{"compound": "Ge4Se3S", "space_group": "P-1", "system": "Ca on Ge's site, an ordered alloy, on the 2i site with 1 S + 2 Se neighbours at a mean 2.53 Å", "method": "r²SCAN+rVV10", "distance from the Ca atom to its nearest neighbour, S (charge 0) [Å]": 2.84, "displacement of the Ca atom from the lattice site (charge 0) [Å]": 0.49}